Calculated properties

crystal  system  theory  remark  shortest C-Co distance from the solute [Å]  shortest C-Si distance from the solute [Å]  shortest C-Ta distance from the solute [Å]  Bader charge of the C solute [e]  Voronoi volume of the C solute [Å³]
C substitution for Si at the Si-terminated CoSi2(111) ∥ bcc Ta(110) CSL interface  most favourable solute site, one atom per 1.22 nm² of interface, 5:8 surface-cell matching, twisted by 24.7°, Ta lattice strained 0.5% and -1.5%  DFT (r2SCAN)  an idealized interface, with no sites tried inside the Ta  1.85  2.11  2.16  -1.28  9.8